Calculated properties

* Ta2Mo (I4/mmm), (110) surface: the study of adsorption in HSE06+D4 (starting from r²SCAN's structures) HSE06-D4 Ead of O -2.25 eV
* tetragonal CrTa2B2 (P4/mbm, tetragonal): r²SCAN electron-phonon resistivity at 300 K 35.0 μΩ-cm
* NaTl-type ZnLi (Fd-3m, cubic), (1 1 0) face: r²SCAN surface formation energy 0.91 J/m²
* Fe7In(PO4)8 (P1): r²SCAN+U volume per atom 15.8 Å³/atom
* monoclinic In2Pd2Y (P21/m, monoclinic): r²SCAN shear modulus μ 36 GPa, elastic modulus (E) 96 GPa
* monoclinic Zn2Sr2As3 (C2/m, monoclinic): r²SCAN+rVV10 shear modulus μ 38 GPa, elastic modulus (E) 94 GPa
* Sr15ZnCo8Nb8O48 (P1), (100) surface, no spin: r²SCAN+U surface formation energy 1.33 J/m²
* orthorhombic Sn2Zr (Fddd, orthorhombic), (1 3 1) face: RPBE RPBE adsorption energy of H -0.24 eV, RPBE adsorption energy of O -1.67 eV, RPBE adsorption energy difference E_ads(H) − E_ads(O) 1.43 eV
* tetragonal Bi2BaLi2 (P4/nmm, tetragonal): r²SCAN theoretical density 6.66 g/cm³, signed distance to the hull of all other phases (positive above) -20 meV atom⁻¹, atomization energy per atom 2.78 eV per atom, N(EF) 0.40 per eV per atom
* tetragonal Ti8SrBa7O24 (I4mm, tetragonal): r²SCAN+rVV10 theoretical density 5.95 g/cm³, signed distance to the hull of all other phases (positive above) 3 meV atom⁻¹, atomization energy per atom 6.62 eV per atom
* trigonal Al6Ta10B (P-31m, trigonal): RPBE (remark: −1.93 eV on another face) OH adsorption energy (RPBE) -1.192 eV
* monoclinic ScTl3Se3 (P21/m, monoclinic): r²SCAN theoretical density 7.04 g/cm³, signed distance to the hull of all other phases (positive above) -2 meV atom⁻¹, atomization energy per atom 3.58 eV per atom